SnO₂(001) surface (Fd3̄m, #227), 4.5 Å thick
functional: LDA
remark: doubtful: it includes the strain energy of another functional's geometry
specific surface energy: 1.16 J/m²

Pb₃SSe₂(010) surface (C2/c, #15), 6.4 Å thick
functional: r²SCAN
specific surface energy: 0.62 J/m²

ordered Hf₂.₅Zr₀.₅N₂O₃ (Cm, #8), neutral vacancy on the hafnium sublattice (V_Hf) (site 3 of 5), 32-atom simulation cell, with respect to the elemental phases
functional: r²SCAN
defect formation enthalpy ΔHf: 13.99 eV

TaMoS₃Se (P3̄m1, #164), neutral vacancy on the selenium sublattice (V_Se), 36-atom simulation cell, with respect to the elemental phases
functional: HSE06
remark: doubtful: it includes the strain energy of another functional's geometry
defect formation enthalpy ΔHf: 2.09 eV

FeCo₅(101̄0) surface (P3̄m1, #164), 6.8 Å thick
functional: r²SCAN
remark: doubtful: it includes the strain energy of another functional's geometry
specific surface energy: 3.02 J/m²

CsCl-type TiRu, substitutional manganese impurity at the titanium site (Mn_Ti), dopant: Mn, 6.25%
functional: PBEsol
mean density of states in a window of roughly ±0.4 eV centred on EF: 0.363 states/eV per atom
spin polarization near EF: 23.41 %
total spin moment per cell: 3.845 Bohr magnetons
largest on-site spin moment: 3.416 Bohr magnetons

AuGaS2 (R-3m), Br substituting for S, 25% Br
functional: HSE06
calculated maximum gap around the Fermi energy: 0.816 eV
calculated E_LUMO − E_HOMO: 0.000 eV

TiVRuSn (F-43m), (110) surface, 8.9 Å film
functional: r²SCAN
E_vac − EF: 4.34 eV

NbSn₂S₆ (C2/m, #12)
functional: PBEsol+DMFT
largest screened d-shell local moment in the paramagnetic phase: 0.199 Bohr magnetons
highest instantaneous on-site magnetic moment of the d electrons: 1.659 Bohr magnetons

MoCu(110) surface (P4/mmm, #123), 5.4 Å thick
functional: r2SCAN+rVV10
mean density of states in a window of roughly ±0.2 eV centred on EF: 1.390 states/eV per atom

YbCu4In (F-43m), neutral In-on-Yb antisite, 24-atom cell
functional: r²SCAN
remark: doubtful: the average over energy may be far from the value at the Fermi level itself, and can even change the other way
mean density of states in a window of roughly ±0.4 eV centred on EF: 1.654 states/eV per atom

In2Al5As7 (R3m), Zn substituting for In (site 1 of 2), 1 in 6
functional: PBEsol
remark: doubtful: it relaxed to a cell whose proportions differ from the given one's by over 8%
substitution energy: 0.34 eV

Zn₂Si₃O₈ (C2/m, #12), substitutional hydrogen impurity at the oxygen site (H_O) (site 1 of 4), substitution level 1/24
functional: r²SCAN
total spin moment per cell: 1 Bohr magnetons
largest on-site spin moment: 0.074 Bohr magnetons

LaIrRhAs2 (Cmme), Si substituting for As (4-fold site), 1 in 12
functional: r²SCAN
lattice parameter a: 6.126 angstrom
cell parameter along the b axis: 6.148 angstrom
c-axis length: 9.896 angstrom
avg. dopant–NN distance (4 neighbors): 2.415 angstrom
volume change per atom: -0.587 %

cubic TiS₂ (Fd3̄m, #227), substitutional tantalum impurity at the titanium site (Ta_Ti), substitution level 1/16
functional: mBEEF
remark: doubtful: it includes the strain energy of another functional's geometry
substitution energy: 0.91 eV

Sr₂CaAl₉ (R3̄m, #166)
functional: MS-B86bl
mean density of states in a window of roughly ±0.4 eV centred on EF: 0.392 states/eV per atom

Y₄AgZn(110) surface (P4/mmm, #123), 7.5 Å thick
functional: r2SCAN+D3(BJ)-ATM
specific surface energy: 1.11 J/m²

perovskite BaSnO₃, substitutional hafnium impurity at the tin site (Hf_Sn), substitution level 1/8
functional: mBEEF
remark: doubtful: it includes the strain energy of another functional's geometry
substitution energy: -6.36 eV

Co(0001) surface (P6/mmm, #191), 8.8 Å thick
functional: r²SCAN
specific surface energy: 2.72 J/m²
lab value: Co (Fm-3m): mean surface energy 2.282 J/m² (high temperature, near melting point)

La₃AgSnS₇ (P6₃, #173), substitutional phosphorus impurity at the sulfur site (P_S) (site 2 of 3), substitution level 1/14
functional: v2-sregTM
remark: doubtful
calculated maximum gap around the Fermi energy: 1.065 eV

MgLa₇ (Fm3̄m, #225), neutral lanthanum on the magnesium site (La_Mg), 32-atom cell, Mg-rich growth conditions
functional: r2SCAN+SOC
defect formation enthalpy ΔHf: 0.33 eV

Pt2MgGa2 (Cm)
functional: r2SCAN+SOC
mean density of states in a window of roughly ±0.4 eV centred on EF: 0.327 states/eV per atom

SrIrRh₂Ga₄(101̄0) surface (R3̄m, #166), 4.8 Å thick
functional: r²SCAN
remark: doubtful: the cells may differ in a second way, such as a distortion that only some of them made, so their differences needn't come from the stated change
E_vac − EF: 4.04 eV

ZrCoNiSn (F-43m), (110) surface, 4.4 Å film
functional: PBEsol
mean density of states in a window of roughly ±0.2 eV centred on EF: 1.143 states/eV per atom

Mg₃Zr₂Ga₃ (Pmmm, #47), neutral vacancy on the magnesium sublattice (V_Mg) (site 2 of 3), 32-site supercell
functional: vdW-DF-C09
mean density of states in a window of roughly ±0.4 eV centred on EF: 0.379 states/eV per atom

Fr₄IrO₄ (C2/m, #12), neutral vacancy on the francium sublattice (V_Fr) (6-fold site), 36-site supercell
functional: r²SCAN
remark: not the ground state; doubtful
total spin moment per cell: 11 Bohr magnetons

BaScP (P4/nmm, #129)
functional: PBEsol
C33: 25.99 GPa
C44: 5.48 GPa
νH: 0.279

TiAuCu2 (Fm-3m)
functional: vdW-DF-cx
volume per atom: 13.9 Å³ per atom

HfWSi (Pnma, #62), substitutional tantalum impurity at the hafnium site (Ta_Hf), substitution level 1/8
functional: r²SCAN
mean density of states in a window of roughly ±0.4 eV centred on EF: 0.401 states/eV per atom

ordered CaS₀.₈Se₀.₂(010) surface (C2/m, #12), 8.0 Å thick
functional: PET-OMat-S (machine-learned potential)
specific surface energy: 0.84 J/m²

double perovskite MgLa₂GeO₆, substitutional tantalum impurity at the magnesium site (Ta_Mg), substitution level 1/4
functional: r2SCAN+D3(BJ)-ATM
total spin moment per cell: 3 Bohr magnetons
largest on-site spin moment: 1.126 Bohr magnetons

GdNiP (P6₃/mmc, #194), substitutional antimony impurity at the phosphorus site (Sb_P), substitution level 1/12
functional: PBEsol
mean density of states in a window of roughly ±0.4 eV centred on EF: 0.490 states/eV per atom
spin polarization near EF: 8.82 %
total spin moment per cell: 85.87 Bohr magnetons
largest on-site spin moment: 7.017 Bohr magnetons